1. first transition state in the aqueous cleavage of the Si-C bond of SiF-CH2 at a corner of the cage Si4(CH2)6, whose other corners bear H (a cluster model of SiC) by F⁻, 3 further explicit waters, etchant at 1 mol/L, associative path; at this point: Si-F forms: B3LYP-D4/C-PCM interatomic distance r(Si-C) for the bond to the departing group 1.882 Å, imag. freq. (abs. value) 127 1/cm, d(Si–F) of the forming bond 2.129 Å, forming bond–leaving group bond angle 85 degrees
2. aqueous conversion of [Zn(C6H5O)(H2O)5]⁺ (octahedral, singlet, ligand bound by 1 phenolic O) to [Zn(C6H5O)(H2O)3]⁺ (tetrahedral, singlet, ligand bound by 1 phenolic O), balanced by liquid water; ligand, in any protonation state: phenolate: ωB97M-V/SMD//B3LYP-D4 with no outer waters (remark: not checked against measurements) standard Gibbs energy difference (products − reactants) at 25 °C 12.6 kJ mol⁻¹
3. gas-phase reaction CH2CHCHCCCH2 → CH2CCCHCCH + H2: CCSD(T)//PBE0-D3(BJ) (remark: not checked against measurements) ΔH<sub>rxn</sub> at 298 K 185.9 kJ mol⁻¹
4. otherwise H-covered Si(110), reaction GeH3Cl(g) → GeH3* + Cl* (dissociative adsorption) at two bonded surface atoms (bare Si and bare Si), 1.25 nm² cell: r2SCAN+rVV10 (remark: this method missed its lab check on barriers) activation barrier from the adsorbed state 0.08 eV, transition state energy with respect to the isolated reactants -0.45 eV, reverse activation energy 2.36 eV, ΔE‡_overall, largest rise from any state to a subsequent one 0.08 eV
5. c-boron phosphide, C interstitial, charge +1, 1 unpaired electron, no free-carrier scattering, 1e20 defects/cm³: PBEsol (partly with r2SCAN force constants) + T-matrix and Boltzmann transport (remark: the same calculation in r2SCAN missed its lab check on dopants that give free carriers; leaves out scattering by the defect's spin or reorientation; from a small supercell, whose images affect the defect strongly) relative decrease in lattice thermal conductivity κ<sub>L</sub> at room temperature 64 %, defect-induced thermal resistivity at room temperature 3.6 m K/kW
6. adsorbate-free W(110), reaction B2H6 → H* + B2H5* (dissociative adsorption), 1.13 nm² cell: r2SCAN+rVV10 (remark: other bonds change too; the saddle covers only a later part of the step) ZPVE correction to the barrier height, referenced to the path's starting point -0.03 eV, difference in zero-point energy between the transition state and the separated reactants -0.14 eV
7. single Rh adatom at an A step (with a square microfacet) of Cu(111): transition-state theory on RPBE with r2SCAN+rVV10's prefactor (remark: the same calculation in r2SCAN+rVV10 missed its lab check on barriers; the adatom is metastable, as it's lower once it enters or rearranges the surface) hopping rate per path along the step edge, at its foot, at 25 °C 49000 s⁻¹, hopping rate per path along the step edge, at its foot, at 100 °C 1.8e+06 s⁻¹, hopping rate per path along the step edge, at its foot, at 250 °C 1.2e+08 s⁻¹, hopping rate per path along the step edge, at its foot, at 400 °C 1.2e+09 s⁻¹
8. Σ3 asymmetric tilt GB in fcc Al, (55-7) plane of one grain facing (-1-13) of the other, tilt axis [1-10]: DFT-r2SCAN (remark: not checked against measurements; a lower structure may exist) work of separation (W<sub>sep</sub>) 1.59 J m⁻²
9. (101) surface of α-cristobalite SiO<sub>2</sub> with 4.9 Q³ silanols/nm², band of the O-H stretch of weakly hydrogen-bonded OH bonded to Si (the lower in wavenumber of 2 such; one mode per cell) at the reacting site before the step O-HfCl3* + NH3 → O-HfCl2(NH2)* + HCl (earlier: HfCl4 binds at O-H and loses Cl as HCl), 1.6 nm² cell: r2SCAN+rVV10 (remark: not checked against measurements) out-of-plane IR intensity per cell 110 km/mol
10. supported W_5 cluster on a single layer of MoSe<sub>2</sub>, lowest form found, unreacted with the surface: r2SCAN+rVV10 (remark: this method missed its lab check) excess energy per atom relative to the bulk metal 3.73 eV, E<sub>b</sub>/n relative to isolated gas-phase atoms (positive = bound) 4.62 eV
11. interstitial H at the coincidence interface of NiAl(110) with O-terminated α-quartz SiO2(0001), one solute atom per 1.74 nm², matched at 15:8 surface cells, rotated by 30°, SiO2 strained by 2.9% and 0.8%: DFT-PBEsol (remark: not checked against measurements; an idealized interface, with no sites tried inside the SiO2; the partner has distorted) ΔE<sub>seg</sub> for the preferred segregation site, vs an interstitial site in bulk NiAl (<0 = bound) -1.38 eV
12. tetragonal (P42/nmc) ZrO2 with Se on 6.25% of the anion sites, stress-free, Zr32O60Se4 cell: r2SCAN+rVV10 (remark: not checked against measurements; the tetragonal cell is distorted, and is tetragonal only on average; the cell is held, and may deform if free) orientationally averaged ε<sub>∞</sub> 5.58